Calculated properties

## LaFeO3 [Imma], +0.8% biaxial strain in the (001) plane
HSE06 results
remark: doubtful
calculated band gap: 1.84 eV

## UPS [I4/mmm]
LDA results
density of states within about 0.2 eV of the Fermi energy: 1.645 states/eV per atom
DOS spin polarization near EF: 54.12 %
maximum local spin moment: 1.318 μB
observed: UPS (ZrSiS type, P4/nmm): ordered moment = 1.6 μB (for U)

## rhombohedral KCu₃V₄O₁₂ [#148]
PBE+U results
mean atomic volume: 10.2 Å³ per atom

## tetragonal ordered In₀.₄Al₀.₆As₀.₈P₀.₂ [#119]
PBEsol results
ΔHf: -0.34 eV atom⁻¹

## TiMn4Al [F-43m], -4.5% biaxial strain in the (111) plane
vdW-DF-cx results
mean atomic volume: 11.4 Å³ per atom

## trigonal Cd₃N₂ [#164]
r2SCAN+D3(BJ)-ATM results
mean atomic volume: 15.0 Å³ per atom

## rhombohedral ordered TiS₀.₅Se₀.₅Te [#160]
optB88-vdW results
remark: doubtful: it includes the strain energy of another functional's geometry
ΔHf: -0.93 eV atom⁻¹

## 1T-NbS₂, -1% uniaxial strain along [11-20]
r2SCAN+D3(BJ) results
mean atomic volume: 19.1 Å³ per atom

## Na2Zn2AsP [P-4m2]
r2SCAN results
C33: 105.3 GPa
C44: 4.12 GPa
Poisson's ratio (Voigt–Reuss–Hill average): 0.380
vL (polycrystal): 4.205 km s⁻¹
polycrystalline transverse sound velocity: 1.853 km s⁻¹
Debye temperature from elastic constants: 231.2 K

## hexagonal ordered Mn₂Ga₀.₅Al₀.₅N [#187]
optPBE-vdW results
ΔHf: -0.34 eV atom⁻¹

## La2DyAg [I4/mmm]
PET-OMat-S (machine-learned potential) results
Voigt–Reuss–Hill shear modulus: 20.24 GPa
VRH-averaged elastic modulus E: 50.83 GPa
C11: 60.08 GPa
C12: 23.50 GPa
C13: 25.53 GPa
C33: 44.97 GPa

## trigonal AuCo₂InSn₄ [#164]
SOGGA results
density of states within about 0.2 eV of the Fermi energy: 0.590 states/eV per atom